Simulation summary

[PBE+rVV10L] Co3PdGeSi3 [R3], -2.4% uniaxial strain along [0001]: electronic density of states near the Fermi level (within about 0.2 eV) = 0.431 states/eV per atom
[GGA-PBE] zinc metastannate [C2/m, no. 12], at 1.5 GPa: first-shell Sn bond distance (max.) = 2.218 angstrom, relative volume change = -1.248 %
[SevenNet-l3i5 (machine-learned potential)] cesium thallium trichloride [Fm3̄m, no. 225], biaxially strained by -3% in the (001) plane: elastic strain energy = 9.037 meV/atom, mean in-plane normal stress in the tension-positive convention = -1.435 GPa
[GGA-PBE] HfZr2O6 [P-3m1]: length of lattice vector a = 3.608 angstrom, length of lattice vector c = 8.839 angstrom, theoretical density = 7.613 g/cm3, ⟨d_NN⟩ = 2.202 angstrom